1. polar o-phase (Pca21) ZrO2 (011) film with 8 layers of metal ions and vacuum on both sides, polar axis ∥ c, 1×2 cell (76 Å²), F⁻ added on the (+) face and O→F substitution on the (−) face, 3 each per cell: r²SCAN+rVV10 (remark: not checked against measurements; it may have no barrier to the lower form; only metastable) mean bond distance from O to its 3 nearest-neighbor cations at the surface the polarization points away from 2.11 Å, average net Bader charge of O with 3 cation neighbors at the P− surface -1.31 e